Simulation summary

SrYZn2Ga2 [P-3m1] was studied in rSCAN (remark: doubtful: it includes the strain energy of another functional's geometry), where its formation energy from the elements equals -0.56 eV per atom.

Within rSCAN, VSn2Al3Ca3O14 [P321] (remark: doubtful: it includes the strain energy of another functional's geometry) is found to have a formation energy from the elements of -2.70 eV per atom.

Within HSE06, Mg2LuTaO6 [R3] is found to have a formation energy from the elements of -3.14 eV per atom.

NiPtCo3Ru5 [P4mm] was studied in LDA (remark: doubtful: it includes the strain energy of another functional's geometry), where its formation energy from the elements equals 0.14 eV per atom.

ordered Hf0.75Zr0.25Ru [C2/m] was studied in r2SCAN, where its formation energy from the elements equals -0.83 eV per atom.

AlB5N3P3 [Cm] was studied in r2SCAN, where its formation energy from the elements equals -0.36 eV per atom.

Within r2SCAN, Ni3Pt2CoFe6 [P4mm] (remark: doubtful: it includes the strain energy of another functional's geometry) is found to have a formation energy from the elements of -0.14 eV per atom.

InCr4Mo [F-43m] was studied in r2SCAN, where its formation energy from the elements equals 0.32 eV per atom.